Relaxed structures from a DFT study of these cases:
- bis(acetylacetonato)dicarbonylruthenium adsorbed on amorphous Al2O3 with 7.2 OH per nm²
- the reaction O-H* + Ru(acac)2(CO)2 → O-Ru(acac)(CO)2* + Hacac (Ru(acac)2(CO)2 = bis(acetylacetonato)dicarbonylruthenium) on amorphous Al2O3 with 7.2 OH per nm²
- the reaction Ru(acac)2(CO)2 → Ru(acac)2(CO)* + CO (Ru(acac)2(CO)2 = bis(acetylacetonato)dicarbonylruthenium) on amorphous Al2O3 with 7.2 OH per nm²

They can include metastable forms and reference structures, such as a clean host or a free molecule. Learned potentials proposed many of the starting structures, and made any amorphous part.

A slab (Al72C12H42O128Ru), relaxed in r2SCAN+rVV10 with the first 104 atoms held:
255
Lattice="14.9465 0 0 -0.4733 14.8365 0 0 0 35" pbc="T T F"
H 10.179 3.767 6
H 2.469 11.185 6
H 1.038 0.044 6.199
H 8.275 7.462 6.199
H 3.041 3.541 6.731
H 10.277 10.959 6.731
O 0.355 0.411 6.761
O 10.582 3.503 6.829
O 7.592 7.829 6.761
O 2.872 10.921 6.829
H 12.92 3.476 7.071
H 5.21 10.895 7.071
O 3.419 3.941 7.52
O 10.655 11.36 7.52
H 5.532 0.909 7.611
H 12.769 8.327 7.611
O 12.959 4.206 7.703
H 6.51 6.627 7.696
O 5.249 11.624 7.703
H 13.746 14.045 7.696
O 0.907 3.279 7.923
O 9.609 5.759 7.856
O 8.144 10.697 7.923
O 1.899 13.177 7.856
O 2.869 1.349 8.008
O 5.553 1.782 8.013
O 10.105 8.767 8.008
O 12.79 9.2 8.013
O 9.796 0.95 8.106
Al 0.861 1.464 8.097
Al 9.611 2.621 8.104
O 7.967 3.343 8.13
Al 11.228 4.802 8.081
O 2.086 8.368 8.106
Al 8.097 8.883 8.097
Al 1.901 10.039 8.104
O 0.257 10.761 8.13
Al 3.518 12.22 8.081
O 6.423 5.827 8.281
O 13.659 13.245 8.281
Al 8.091 5.105 8.485
Al 0.382 12.523 8.485
Al 4.02 2.601 8.626
O 11.853 6.381 8.639
Al 11.257 10.019 8.626
O 4.143 13.8 8.639
O 14.057 1.818 8.656
O 6.348 9.236 8.656
Al 2.06 4.405 8.78
Al 10.14 7.227 8.85
Al 9.296 11.824 8.78
Al 2.43 14.646 8.85
Al 14.329 3.701 8.858
Al 6.619 11.12 8.858
O 3.364 5.818 9.201
O 10.6 13.236 9.201
Al 6.812 2.434 9.336
O 10.482 3.667 9.326
Al 14.049 9.853 9.336
O 2.772 11.086 9.326
Al 10.332 0.011 9.432
O 1.192 0.202 9.424
Al 2.622 7.429 9.432
O 8.428 7.62 9.424
O 5.396 3.583 9.509
O 0.506 5.039 9.528
Al 5.085 5.312 9.5
O 12.633 11.001 9.509
O 7.743 12.458 9.528
Al 12.322 12.73 9.5
O 2.82 3.28 9.972
O 10.057 10.698 9.972
Al 12.64 7.015 10.114
Al 4.93 14.433 10.114
O 6.635 0.832 10.174
Al 13.199 1.684 10.16
O 8.344 5.219 10.245
O 13.872 8.251 10.174
Al 5.489 9.102 10.16
O 0.634 12.638 10.245
O 11.574 0.961 10.329
O 3.864 8.38 10.329
O 13.266 3.426 10.36
O 5.556 10.844 10.36
O 3.74 0.205 10.503
O 10.977 7.623 10.503
O 8.234 2.634 10.619
O 0.524 10.053 10.619
Al 7.493 6.852 10.739
O 1.411 7.275 10.674
Al -0.217 14.27 10.739
O 8.648 14.694 10.674
Al 9.451 3.925 10.781
Al 1.741 11.344 10.781
O 5.783 6.028 10.955
O 13.02 13.446 10.955
O 13.334 5.786 11.122
O 5.624 13.205 11.122
Al 0.323 5.853 11.183
Al 7.559 13.271 11.183
O 14.385 0.993 11.252
O 6.675 8.411 11.252
Al 7.978 1.094 11.604
Al 0.268 8.512 11.604
Al 2.66 3.553 11.642
Al 9.899 10.969 11.643
Al 12.511 4.328 11.701
Al 4.802 11.746 11.7
O 10.707 4.467 11.952
O 2.995 11.883 11.954
Al 2.941 0.411 12.088
Al 11.05 0.922 12.084
Al 10.175 7.828 12.086
Al 3.341 8.339 12.084
O 1.124 4.376 12.193
O 8.618 6.932 12.212
O 8.363 11.796 12.188
O 0.912 14.35 12.212
O 4.002 4.338 12.499
O 11.24 11.757 12.503
O 9.552 1.706 12.567
O 2.819 2.1 12.578
O 0.147 6.92 12.622
O 1.84 9.12 12.568
O 10.058 9.513 12.569
O 7.382 14.341 12.62
O 12.363 2.051 12.663
Al 5.184 5.75 12.689
O 4.653 9.466 12.66
Al 12.421 13.171 12.694
O 6.639 1.699 12.77
O 13.877 9.116 12.77
Al 13.954 1.243 12.898
Al 6.243 8.658 12.896
O 3.724 6.923 13.068
O 10.963 14.344 13.068
O 11.38 7.187 13.177
O 3.671 14.611 13.179
O 6.644 4.77 13.325
O 13.887 12.19 13.325
O 12.702 4.539 13.514
O 6.229 7.067 13.53
O 4.996 11.951 13.508
O 13.473 14.489 13.535
Al 7.817 6.292 13.712
Al 0.114 13.71 13.712
Al 5.428 0.785 13.78
Al 6.649 3.112 13.834
Al 10.84 4.882 13.808
Al 12.662 8.205 13.776
Al 13.886 10.531 13.832
Al 3.135 12.286 13.809
Al 0.684 3.845 13.874
Al 7.924 11.262 13.868
O 14.487 2.513 13.965
Al 3.673 3.43 14.042
O 6.789 9.921 13.959
Al 10.914 10.859 14.053
Al 9.486 2.064 14.31
O 9.112 5.171 14.338
Al 0.347 6.88 14.327
Al 1.776 9.476 14.31
Al 7.583 14.299 14.324
O 1.406 12.587 14.356
O 5.063 2.451 14.501
Al 12.557 2.801 14.461
O 10.799 3.186 14.535
O 12.3 9.869 14.499
Al 4.85 10.212 14.459
O 3.091 10.593 14.533
H 8.694 4.262 14.656
H 0.983 11.67 14.66
O 8.08 2.935 14.801
O 2.057 3.124 14.788
O 0.11 5.206 14.808
O 0.373 10.356 14.799
O 9.298 10.544 14.773
O 7.351 12.625 14.798
O 1.333 0.046 14.928
O 9.502 0.342 14.876
O 3.971 5.08 14.904
Al 3.515 6.984 14.943
O 13.63 7.223 14.917
O 8.548 7.464 14.931
O 1.796 7.757 14.882
O 11.229 12.518 14.903
Al 10.742 14.4 14.946
O 5.921 14.639 14.918
Al 13.164 5.446 15.094
Al 5.469 12.851 15.096
O 12.313 1.105 15.179
O 4.618 8.519 15.179
O 11.388 5.772 15.344
O 3.689 13.172 15.338
Al 8.722 9.074 15.646
Al 1.535 1.641 15.651
O 13.111 3.803 15.945
H 4.028 5.02 15.875
Al 9.861 6.536 15.866
O 5.41 11.205 15.929
H 11.318 12.417 15.866
Al 2.165 13.935 15.861
H 5.091 8.375 16.008
H 12.704 0.975 16.052
H 6.222 10.796 16.318
O 3.04 0.881 16.36
H 13.914 3.417 16.351
O 10.208 8.308 16.402
O 3.592 6.643 16.691
O 7.466 9.602 16.714
O 10.795 14.093 16.704
O 0.336 2.18 16.788
H 10.896 8.689 16.948
H 3.677 1.198 16.999
O 9.188 5.811 17.277
H 3.162 7.233 17.308
O 1.524 13.299 17.322
H 10.346 14.704 17.288
H 9.338 4.88 17.437
O 10.858 11.032 17.425
H 1.479 12.355 17.468
H 0.191 1.663 17.581
H 5.897 14.083 17.559
H 7.593 9.669 17.674
H 4.842 12.666 17.784
C 10.109 11.334 18.247
C 5.381 13.467 18.3
H 8.038 7.011 18.737
O 7.456 12.453 18.677
H 4.644 14.072 18.826
C 6.384 12.857 19.237
H 6.565 7.853 19.265
O 8.036 9.832 19.44
C 7.558 7.534 19.576
Ru 9.034 11.631 19.717
C 9.808 13.307 19.94
C 8.389 8.714 19.96
O 10.269 14.35 20.05
H 7.485 6.82 20.396
C 6.047 12.766 20.593
C 9.485 8.534 20.808
O 10.443 10.73 20.902
H 5.078 13.156 20.872
H 9.639 7.529 21.175
C 10.406 9.499 21.227
O 7.977 11.698 21.483
C 6.808 12.186 21.61
H 12.469 9.373 21.742
C 11.504 9.097 22.171
H 11.492 8.032 22.39
C 6.246 12.101 22.999
H 11.395 9.659 23.1
H 5.255 12.543 23.074
H 6.199 11.053 23.299
H 6.924 12.601 23.693

A slab (Al72C12H42O128Ru), relaxed in r2SCAN+rVV10 with the first 104 atoms held:
255
Lattice="14.9465 0 0 -0.4733 14.8365 0 0 0 35" pbc="T T F"
H 10.179 3.767 6
H 2.469 11.185 6
H 1.038 0.044 6.199
H 8.275 7.462 6.199
H 3.041 3.541 6.731
H 10.277 10.959 6.731
O 0.355 0.411 6.761
O 10.582 3.503 6.829
O 7.592 7.829 6.761
O 2.872 10.921 6.829
H 12.92 3.476 7.071
H 5.21 10.895 7.071
O 3.419 3.941 7.52
O 10.655 11.36 7.52
H 5.532 0.909 7.611
H 12.769 8.327 7.611
O 12.959 4.206 7.703
H 6.51 6.627 7.696
O 5.249 11.624 7.703
H 13.746 14.045 7.696
O 0.907 3.279 7.923
O 9.609 5.759 7.856
O 8.144 10.697 7.923
O 1.899 13.177 7.856
O 2.869 1.349 8.008
O 5.553 1.782 8.013
O 10.105 8.767 8.008
O 12.79 9.2 8.013
O 9.796 0.95 8.106
Al 0.861 1.464 8.097
Al 9.611 2.621 8.104
O 7.967 3.343 8.13
Al 11.228 4.802 8.081
O 2.086 8.368 8.106
Al 8.097 8.883 8.097
Al 1.901 10.039 8.104
O 0.257 10.761 8.13
Al 3.518 12.22 8.081
O 6.423 5.827 8.281
O 13.659 13.245 8.281
Al 8.091 5.105 8.485
Al 0.382 12.523 8.485
Al 4.02 2.601 8.626
O 11.853 6.381 8.639
Al 11.257 10.019 8.626
O 4.143 13.8 8.639
O 14.057 1.818 8.656
O 6.348 9.236 8.656
Al 2.06 4.405 8.78
Al 10.14 7.227 8.85
Al 9.296 11.824 8.78
Al 2.43 14.646 8.85
Al 14.329 3.701 8.858
Al 6.619 11.12 8.858
O 3.364 5.818 9.201
O 10.6 13.236 9.201
Al 6.812 2.434 9.336
O 10.482 3.667 9.326
Al 14.049 9.853 9.336
O 2.772 11.086 9.326
Al 10.332 0.011 9.432
O 1.192 0.202 9.424
Al 2.622 7.429 9.432
O 8.428 7.62 9.424
O 5.396 3.583 9.509
O 0.506 5.039 9.528
Al 5.085 5.312 9.5
O 12.633 11.001 9.509
O 7.743 12.458 9.528
Al 12.322 12.73 9.5
O 2.82 3.28 9.972
O 10.057 10.698 9.972
Al 12.64 7.015 10.114
Al 4.93 14.433 10.114
O 6.635 0.832 10.174
Al 13.199 1.684 10.16
O 8.344 5.219 10.245
O 13.872 8.251 10.174
Al 5.489 9.102 10.16
O 0.634 12.638 10.245
O 11.574 0.961 10.329
O 3.864 8.38 10.329
O 13.266 3.426 10.36
O 5.556 10.844 10.36
O 3.74 0.205 10.503
O 10.977 7.623 10.503
O 8.234 2.634 10.619
O 0.524 10.053 10.619
Al 7.493 6.852 10.739
O 1.411 7.275 10.674
Al -0.217 14.27 10.739
O 8.648 14.694 10.674
Al 9.451 3.925 10.781
Al 1.741 11.344 10.781
O 5.783 6.028 10.955
O 13.02 13.446 10.955
O 13.334 5.786 11.122
O 5.624 13.205 11.122
Al 0.323 5.853 11.183
Al 7.559 13.271 11.183
O 14.385 0.993 11.252
O 6.675 8.411 11.252
Al 7.978 1.094 11.604
Al 0.268 8.512 11.604
Al 2.663 3.554 11.641
Al 9.895 10.974 11.639
Al 12.51 4.331 11.701
Al 4.806 11.748 11.707
O 10.706 4.47 11.952
O 2.997 11.879 11.958
Al 2.944 0.408 12.092
Al 11.045 0.921 12.083
Al 10.178 7.83 12.086
Al 3.341 8.333 12.086
O 1.127 4.373 12.195
O 8.614 6.945 12.225
O 8.362 11.799 12.188
O 0.912 14.353 12.208
O 4.01 4.334 12.495
O 11.248 11.761 12.478
O 9.55 1.712 12.566
O 2.832 2.101 12.58
O 0.143 6.918 12.62
O 1.843 9.122 12.564
O 10.085 9.517 12.562
O 7.372 14.342 12.613
O 12.36 2.039 12.676
Al 5.185 5.75 12.69
O 4.655 9.452 12.674
Al 12.421 13.171 12.7
O 6.636 1.694 12.776
O 13.884 9.114 12.771
Al 13.959 1.242 12.897
Al 6.254 8.66 12.893
O 3.713 6.911 13.067
O 10.959 14.343 13.062
O 11.379 7.187 13.18
O 3.66 14.6 13.197
O 6.64 4.775 13.343
O 13.904 12.192 13.312
O 12.7 4.538 13.513
O 6.22 7.073 13.532
O 4.998 11.949 13.517
O 13.47 14.491 13.54
Al 7.811 6.319 13.736
Al 0.116 13.714 13.708
Al 5.424 0.776 13.791
Al 6.649 3.111 13.837
Al 10.84 4.889 13.809
Al 12.665 8.204 13.777
Al 13.898 10.535 13.823
Al 3.152 12.285 13.819
Al 0.683 3.84 13.876
Al 7.93 11.267 13.876
O 14.481 2.513 13.964
Al 3.671 3.415 14.031
O 6.807 9.915 13.95
Al 10.938 10.851 14.018
Al 9.483 2.065 14.312
O 9.112 5.196 14.342
Al 0.34 6.877 14.325
Al 1.776 9.479 14.304
Al 7.566 14.297 14.315
O 1.417 12.597 14.363
O 5.063 2.446 14.508
Al 12.548 2.791 14.461
O 10.792 3.196 14.535
O 12.318 9.873 14.498
Al 4.851 10.186 14.466
O 3.095 10.587 14.543
H 8.702 4.295 14.671
O 9.337 10.58 14.744
H 0.991 11.674 14.66
O 8.077 2.936 14.811
O 2.057 3.119 14.789
O 0.107 5.203 14.808
O 0.381 10.371 14.799
O 7.355 12.628 14.806
O 1.338 0.058 14.91
O 9.492 0.332 14.854
O 3.955 5.069 14.901
Al 3.487 6.968 14.94
O 13.627 7.22 14.918
O 1.779 7.764 14.87
O 11.306 12.518 14.861
Al 10.741 14.403 14.932
O 5.911 14.627 14.928
O 8.524 7.499 14.976
Al 13.164 5.439 15.094
Al 5.475 12.825 15.144
O 12.279 1.103 15.206
O 4.594 8.485 15.204
O 11.392 5.774 15.348
O 3.691 13.149 15.374
Al 1.54 1.639 15.658
Al 8.74 9.141 15.668
H 11.527 12.47 15.805
Al 2.154 13.926 15.848
O 13.109 3.792 15.945
H 3.947 4.99 15.869
Al 9.874 6.573 15.859
O 5.45 11.146 15.909
H 5.071 8.315 16.029
H 12.39 1.078 16.167
H 13.919 3.408 16.341
O 10.276 8.345 16.329
H 6.292 10.737 16.281
O 3.046 0.866 16.359
O 3.446 6.598 16.689
O 10.817 14.177 16.702
O 0.369 2.201 16.808
H 11.003 8.697 16.844
O 7.63 9.854 16.774
H 3.635 1.161 17.052
H 6.44 4.549 17.134
H 8.856 0.071 17.162
H 10.144 13.674 17.167
O 9.229 5.807 17.267
H 2.999 7.212 17.27
O 1.452 13.327 17.302
O 6.502 7.123 17.421
H 1.244 12.4 17.407
H 7.177 0.545 17.522
H 0.1 1.597 17.503
H 9.653 4.99 17.531
H 6.982 7.951 17.71
H 4.895 5.112 17.801
H 3.551 11.179 17.763
C 7.556 14.794 17.861
C 5.95 4.935 18.032
O 8.194 12.543 17.981
C 7.201 13.348 18.057
O 11.091 10.477 18.31
C 5.871 13.018 18.326
H 5.157 13.83 18.305
C 6.56 6.237 18.383
C 9.945 10.483 18.438
Ru 8.115 10.592 18.634
C 5.359 11.742 18.644
C 3.879 11.557 18.737
H 8.367 0.353 18.824
H 6.049 4.214 18.84
O 6.052 10.698 18.83
H 3.345 12.486 18.922
O 7.788 8.593 19.001
H 3.643 10.81 19.494
C 7.109 6.498 19.628
C 7.718 7.728 19.928
H 7.099 5.715 20.37
C 8.355 11.191 20.381
H 9.283 8.44 21.174
C 8.276 8.03 21.276
O 8.508 11.553 21.462
H 7.664 8.797 21.757
H 8.3 7.148 21.911

A slab (Al72C7H34O126Ru), relaxed in r2SCAN+rVV10 with the first 104 atoms held:
240
Lattice="14.9465 0 0 -0.4733 14.8365 0 0 0 35" pbc="T T F"
H 10.179 3.767 6
H 2.469 11.185 6
H 1.038 0.044 6.199
H 8.275 7.462 6.199
H 3.041 3.541 6.731
H 10.277 10.959 6.731
O 0.355 0.411 6.761
O 10.582 3.503 6.829
O 7.592 7.829 6.761
O 2.872 10.921 6.829
H 12.92 3.476 7.071
H 5.21 10.895 7.071
O 3.419 3.941 7.52
O 10.655 11.36 7.52
H 5.532 0.909 7.611
H 12.769 8.327 7.611
O 12.959 4.206 7.703
H 6.51 6.627 7.696
O 5.249 11.624 7.703
H 13.746 14.045 7.696
O 0.907 3.279 7.923
O 9.609 5.759 7.856
O 8.144 10.697 7.923
O 1.899 13.177 7.856
O 2.869 1.349 8.008
O 5.553 1.782 8.013
O 10.105 8.767 8.008
O 12.79 9.2 8.013
O 9.796 0.95 8.106
Al 0.861 1.464 8.097
Al 9.611 2.621 8.104
O 7.967 3.343 8.13
Al 11.228 4.802 8.081
O 2.086 8.368 8.106
Al 8.097 8.883 8.097
Al 1.901 10.039 8.104
O 0.257 10.761 8.13
Al 3.518 12.22 8.081
O 6.423 5.827 8.281
O 13.659 13.245 8.281
Al 8.091 5.105 8.485
Al 0.382 12.523 8.485
Al 4.02 2.601 8.626
O 11.853 6.381 8.639
Al 11.257 10.019 8.626
O 4.143 13.8 8.639
O 14.057 1.818 8.656
O 6.348 9.236 8.656
Al 2.06 4.405 8.78
Al 10.14 7.227 8.85
Al 9.296 11.824 8.78
Al 2.43 14.646 8.85
Al 14.329 3.701 8.858
Al 6.619 11.12 8.858
O 3.364 5.818 9.201
O 10.6 13.236 9.201
Al 6.812 2.434 9.336
O 10.482 3.667 9.326
Al 14.049 9.853 9.336
O 2.772 11.086 9.326
Al 10.332 0.011 9.432
O 1.192 0.202 9.424
Al 2.622 7.429 9.432
O 8.428 7.62 9.424
O 5.396 3.583 9.509
O 0.506 5.039 9.528
Al 5.085 5.312 9.5
O 12.633 11.001 9.509
O 7.743 12.458 9.528
Al 12.322 12.73 9.5
O 2.82 3.28 9.972
O 10.057 10.698 9.972
Al 12.64 7.015 10.114
Al 4.93 14.433 10.114
O 6.635 0.832 10.174
Al 13.199 1.684 10.16
O 8.344 5.219 10.245
O 13.872 8.251 10.174
Al 5.489 9.102 10.16
O 0.634 12.638 10.245
O 11.574 0.961 10.329
O 3.864 8.38 10.329
O 13.266 3.426 10.36
O 5.556 10.844 10.36
O 3.74 0.205 10.503
O 10.977 7.623 10.503
O 8.234 2.634 10.619
O 0.524 10.053 10.619
Al 7.493 6.852 10.739
O 1.411 7.275 10.674
Al -0.217 14.27 10.739
O 8.648 14.694 10.674
Al 9.451 3.925 10.781
Al 1.741 11.344 10.781
O 5.783 6.028 10.955
O 13.02 13.446 10.955
O 13.334 5.786 11.122
O 5.624 13.205 11.122
Al 0.323 5.853 11.183
Al 7.559 13.271 11.183
O 14.385 0.993 11.252
O 6.675 8.411 11.252
Al 7.978 1.094 11.604
Al 0.268 8.512 11.604
Al 2.664 3.548 11.644
Al 9.89 10.971 11.639
Al 12.511 4.329 11.701
Al 4.804 11.749 11.705
O 10.706 4.467 11.952
O 2.999 11.892 11.951
Al 2.936 0.404 12.087
Al 11.048 0.925 12.081
Al 10.178 7.829 12.087
Al 3.34 8.338 12.081
O 1.128 4.374 12.191
O 8.615 6.941 12.226
O 8.356 11.795 12.199
O 0.908 14.348 12.207
O 4.004 4.336 12.502
O 11.24 11.759 12.477
O 9.547 1.704 12.569
O 2.828 2.092 12.575
O 0.146 6.919 12.621
O 1.844 9.124 12.563
O 10.066 9.517 12.568
O 7.381 14.332 12.62
O 12.362 2.045 12.668
Al 5.185 5.749 12.692
O 4.658 9.467 12.659
Al 12.416 13.171 12.698
O 6.628 1.69 12.764
O 13.887 9.115 12.773
Al 13.958 1.245 12.896
Al 6.254 8.661 12.898
O 3.722 6.922 13.063
O 10.955 14.346 13.057
O 11.383 7.193 13.177
O 3.652 14.581 13.19
O 6.643 4.77 13.335
O 13.897 12.194 13.312
O 12.702 4.535 13.511
O 6.225 7.072 13.535
O 5.001 11.97 13.52
O 13.464 14.492 13.536
Al 7.813 6.305 13.734
Al 0.108 13.719 13.707
Al 5.415 0.777 13.775
Al 6.648 3.106 13.832
Al 10.84 4.875 13.809
Al 12.666 8.206 13.779
Al 13.898 10.537 13.825
Al 3.146 12.331 13.806
Al 0.684 3.846 13.871
Al 7.925 11.261 13.883
O 14.488 2.515 13.96
O 6.789 9.923 13.968
Al 10.934 10.855 14.022
Al 3.677 3.437 14.051
Al 9.484 2.056 14.314
O 9.111 5.18 14.342
Al 0.342 6.883 14.326
Al 1.778 9.488 14.304
Al 7.573 14.289 14.321
Al 4.83 10.215 14.43
O 1.409 12.611 14.366
O 5.06 2.443 14.499
Al 12.554 2.795 14.461
O 10.793 3.186 14.533
O 12.315 9.876 14.491
O 3.082 10.621 14.514
H 8.699 4.281 14.671
H 0.994 11.685 14.66
O 8.073 2.917 14.804
O 2.059 3.13 14.785
O 0.11 5.207 14.805
O 0.381 10.375 14.798
O 9.328 10.56 14.764
O 1.332 0.073 14.901
O 9.492 0.324 14.871
O 3.978 5.085 14.905
Al 3.5 6.985 14.934
O 13.628 7.221 14.92
O 1.785 7.766 14.874
O 11.295 12.526 14.853
O 7.362 12.617 14.851
Al 10.747 14.41 14.928
O 5.915 14.635 14.907
O 8.532 7.475 14.982
Al 13.166 5.438 15.094
O 12.296 1.106 15.186
O 4.584 8.525 15.17
Al 5.456 12.859 15.157
O 11.393 5.759 15.34
O 3.678 13.178 15.378
Al 1.525 1.653 15.653
Al 8.789 9.084 15.685
H 11.511 12.479 15.8
O 13.114 3.793 15.941
H 4.029 5.038 15.877
Al 9.873 6.528 15.878
O 5.38 11.168 15.908
Al 2.132 13.941 15.855
H 12.414 1.057 16.146
H 4.925 8.418 16.068
H 13.92 3.405 16.343
O 10.314 8.306 16.327
O 3.02 0.879 16.379
H 6.148 10.75 16.351
O 3.568 6.656 16.683
O 10.855 14.176 16.694
O 0.35 2.217 16.797
H 11.011 8.636 16.894
O 7.72 9.791 16.866
H 7.365 1.133 17.125
H 3.555 1.17 17.117
H 10.074 14.004 17.226
O 9.202 5.814 17.282
H 3.062 7.179 17.302
O 1.425 13.335 17.3
H 1.209 12.41 17.412
H 0.105 1.638 17.521
O 11.264 11.03 17.496
H 9.068 0.877 17.583
H 9.529 4.97 17.589
C 10.125 11.146 17.634
C 8.034 0.696 17.868
H 3.706 11.492 17.923
Ru 8.32 11.272 17.997
C 7.303 14.062 18.016
H 5.216 14.388 18.037
O 8.356 13.338 18.108
C 5.975 13.618 18.084
O 6.31 11.31 18.51
C 5.552 12.327 18.453
H 7.839 1.189 18.824
C 4.114 12.069 18.757
H 3.525 12.976 18.862
C 8.75 11.085 19.749
H 4.043 11.455 19.655
O 9.002 10.871 20.85

A slab (Al72C7H34O126Ru), relaxed in r2SCAN+rVV10 with the first 104 atoms held:
240
Lattice="14.9465 0 0 -0.4733 14.8365 0 0 0 35" pbc="T T F"
H 10.179 3.767 6
H 2.469 11.185 6
H 1.038 0.044 6.198
H 8.275 7.462 6.198
H 3.041 3.541 6.731
H 10.277 10.959 6.731
O 0.355 0.411 6.761
O 10.582 3.503 6.828
O 7.592 7.829 6.761
O 2.872 10.921 6.828
H 12.92 3.476 7.071
H 5.21 10.894 7.071
O 3.419 3.941 7.52
O 10.655 11.36 7.52
H 5.532 0.909 7.611
H 12.769 8.327 7.611
O 12.959 4.206 7.703
H 6.51 6.627 7.696
O 5.249 11.624 7.703
H 13.746 14.045 7.696
O 0.908 3.279 7.923
O 9.609 5.759 7.856
O 8.144 10.697 7.923
O 1.899 13.177 7.856
O 2.869 1.349 8.008
O 5.553 1.782 8.013
O 10.106 8.767 8.008
O 12.79 9.2 8.013
O 9.796 0.95 8.106
Al 0.861 1.464 8.097
Al 9.611 2.621 8.104
O 7.967 3.343 8.13
Al 11.228 4.802 8.081
O 2.086 8.368 8.106
Al 8.097 8.882 8.097
Al 1.901 10.039 8.104
O 0.257 10.761 8.13
Al 3.518 12.22 8.081
O 6.422 5.827 8.281
O 13.659 13.245 8.281
Al 8.092 5.105 8.485
Al 0.382 12.523 8.485
Al 4.02 2.601 8.626
O 11.853 6.381 8.639
Al 11.257 10.019 8.626
O 4.143 13.8 8.639
O 14.058 1.818 8.656
O 6.348 9.236 8.656
Al 2.06 4.405 8.78
Al 10.14 7.227 8.85
Al 9.296 11.824 8.78
Al 2.43 14.646 8.85
Al 14.329 3.702 8.858
Al 6.62 11.12 8.858
O 3.364 5.818 9.201
O 10.6 13.236 9.201
Al 6.812 2.434 9.336
O 10.482 3.667 9.326
Al 14.048 9.853 9.336
O 2.772 11.086 9.326
Al 10.332 0.011 9.432
O 1.192 0.202 9.424
Al 2.622 7.429 9.432
O 8.428 7.62 9.424
O 5.396 3.583 9.509
O 0.506 5.039 9.528
Al 5.085 5.312 9.5
O 12.633 11.001 9.509
O 7.743 12.458 9.528
Al 12.322 12.73 9.5
O 2.82 3.28 9.972
O 10.057 10.698 9.972
Al 12.64 7.015 10.114
Al 4.93 14.433 10.114
O 6.635 0.832 10.174
Al 13.199 1.684 10.16
O 8.344 5.219 10.245
O 13.872 8.251 10.174
Al 5.489 9.102 10.16
O 0.634 12.638 10.245
O 11.574 0.961 10.329
O 3.864 8.38 10.329
O 13.266 3.426 10.36
O 5.556 10.844 10.36
O 3.74 0.205 10.503
O 10.977 7.623 10.503
O 8.234 2.634 10.619
O 0.524 10.052 10.619
Al 7.493 6.852 10.739
O 1.411 7.275 10.674
Al -0.216 14.27 10.739
O 8.648 14.694 10.674
Al 9.451 3.925 10.781
Al 1.741 11.344 10.781
O 5.783 6.028 10.955
O 13.02 13.446 10.955
O 13.334 5.786 11.122
O 5.624 13.205 11.122
Al 0.322 5.853 11.183
Al 7.559 13.271 11.183
O 14.385 0.993 11.252
O 6.675 8.411 11.252
Al 7.978 1.094 11.604
Al 0.268 8.512 11.604
Al 2.66 3.552 11.641
Al 9.903 10.975 11.642
Al 12.51 4.328 11.703
Al 4.801 11.745 11.698
O 2.996 11.892 11.949
O 10.704 4.466 11.955
Al 2.94 0.408 12.087
Al 11.048 0.924 12.082
Al 10.179 7.831 12.091
Al 3.343 8.341 12.083
O 1.124 4.371 12.194
O 8.623 6.931 12.203
O 8.368 11.802 12.188
O 0.911 14.35 12.21
O 4.004 4.335 12.491
O 11.246 11.76 12.5
O 9.549 1.704 12.569
O 2.826 2.096 12.575
O 0.15 6.92 12.625
O 1.844 9.123 12.567
O 10.068 9.521 12.577
O 7.381 14.341 12.621
O 12.359 2.054 12.659
Al 5.181 5.75 12.693
O 4.654 9.476 12.652
Al 12.424 13.17 12.69
O 6.634 1.694 12.77
O 13.882 9.116 12.773
Al 13.95 1.245 12.897
Al 6.246 8.662 12.896
O 3.737 6.932 13.069
O 10.963 14.344 13.064
O 11.383 7.19 13.183
O 3.662 14.594 13.185
O 6.645 4.773 13.325
O 13.892 12.192 13.326
O 12.697 4.543 13.517
O 6.231 7.073 13.536
O 4.995 11.967 13.507
O 13.47 14.49 13.533
Al 7.822 6.304 13.707
Al 0.112 13.715 13.711
Al 5.421 0.782 13.781
Al 6.643 3.113 13.83
Al 10.838 4.879 13.812
Al 12.666 8.207 13.785
Al 13.894 10.532 13.833
Al 3.139 12.319 13.8
Al 0.683 3.841 13.877
O 6.778 9.945 13.94
Al 7.925 11.272 13.869
O 14.479 2.515 13.963
Al 3.666 3.427 14.039
Al 10.913 10.849 14.044
Al 9.484 2.065 14.311
Al 0.356 6.877 14.332
Al 1.789 9.476 14.31
Al 7.579 14.305 14.325
O 9.108 5.179 14.352
Al 4.85 10.227 14.436
O 1.408 12.596 14.356
O 5.057 2.447 14.498
Al 12.556 2.804 14.461
O 10.796 3.186 14.535
O 12.309 9.877 14.5
O 3.09 10.619 14.522
H 0.993 11.671 14.65
H 8.688 4.268 14.661
O 8.076 2.938 14.797
O 2.052 3.107 14.787
O 0.11 5.203 14.808
O 0.384 10.36 14.801
O 9.296 10.562 14.781
O 7.351 12.631 14.805
O 1.331 0.048 14.925
O 9.501 0.342 14.881
O 3.946 5.071 14.882
O 13.634 7.221 14.921
O 8.583 7.5 14.882
O 1.809 7.754 14.882
O 11.218 12.507 14.904
Al 10.744 14.403 14.934
O 5.917 14.639 14.92
Al 3.541 6.996 14.953
Al 13.165 5.446 15.1
Al 5.465 12.855 15.098
O 12.31 1.107 15.172
O 4.595 8.55 15.179
O 11.382 5.764 15.357
O 3.688 13.175 15.356
Al 1.528 1.635 15.664
Al 8.736 9.089 15.656
Al 9.86 6.563 15.835
O 13.108 3.802 15.946
H 4.064 5.049 15.851
O 5.423 11.206 15.929
H 11.269 12.448 15.874
Al 2.149 13.922 15.869
H 12.681 0.979 16.054
H 4.917 8.548 16.099
O 10.279 8.334 16.33
H 6.227 10.776 16.311
O 3.013 0.858 16.401
H 13.91 3.414 16.353
O 3.645 6.599 16.686
O 10.831 14.088 16.69
O 0.317 2.176 16.785
O 7.512 9.519 16.782
H 3.645 1.17 17.047
H 10.874 8.618 17.025
H 3.039 10.578 17.003
O 9.069 5.987 17.26
H 1.206 12.341 17.344
O 1.482 13.255 17.309
H 10.307 14.618 17.289
H 3.921 7.225 17.355
H 9.121 5.076 17.544
H 0.191 1.688 17.6
H 2.634 8.964 17.617
O 5.146 8.923 17.944
C 3.015 9.947 17.899
C 4.414 9.857 18.418
Ru 7.141 8.611 18.515
H 2.354 10.414 18.627
C 8.897 8.286 19.018
C 4.852 10.823 19.334
O 9.964 8.147 19.412
O 7.167 10.246 19.642
H 4.124 11.566 19.626
C 6.141 10.995 19.824
C 6.579 7.524 19.932
H 7.107 12.865 20.096
C 6.462 12.194 20.668
O 6.242 6.796 20.754
H 5.563 12.73 20.961
H 7.019 11.885 21.552
